According to ωB97X-D3(BJ), gaseous SeOBr⁻ (triplet, anion of: bromooxoselenium) (remark: a ground state's spin is unsure) has a harmonic frequency 1 of 4 (lowest to highest) of 52 cm⁻¹, a harmonic frequency 2 of 4 (lowest to highest) of 57 cm⁻¹, a harmonic frequency 3 of 4 (lowest to highest) of 104 cm⁻¹ and a harmonic frequency 4 of 4 (lowest to highest) of 926 cm⁻¹.
At the r²SCAN level, aluminum replacing zinc adjacent to an oxygen self-interstitial in indium gallium zinc oxide (InGaZnO4) [P2/m, #10] (Ga and Zn ordered in rows, charge -1, C1 symmetry, local vibrational mode: the 4th highest of 5 found about its light atoms) (remark: its lab check passed, but had no case like this; further local modes may be missing) shows a ν_harm of 766 cm⁻¹ and a harmonic vibrational frequency with ¹⁸O substituted for ¹⁶O at the defect O atom of 763 cm⁻¹.
At the PBEsol level, the band of the bend of OH bonded to three Al (the lower in wavenumber of 2 such; 5 modes per cell) on hydroxylated alpha-Al2O3 (1-102) carrying 4.1 × 10¹⁴ terminal and 4.1 × 10¹⁴ bridging OH per cm² (A_cell = 1.2 nm²) (remark: such values missed their lab check in r2SCAN+rVV10) shows an intensity-weighted average harmonic wavenumber of 1152 cm⁻¹.
According to PBEsol, the band of the N-H stretch of hydrogen-bonded NH bonded to two Si (the higher in wavenumber of 2 such; one mode per cell) at the reacting site after the step N-H* + Si(nPr)Cl3 → N-Si(nPr)Cl2* + HCl on β-Si3N4(0001) surface terminated with 6.0 NH2 and 6.0 NH per nm² (A_cell = 1.5 nm²) (remark: such values missed their lab check in r2SCAN+rVV10; the product may have lower forms) has a ν̃_harm of 3083 cm⁻¹.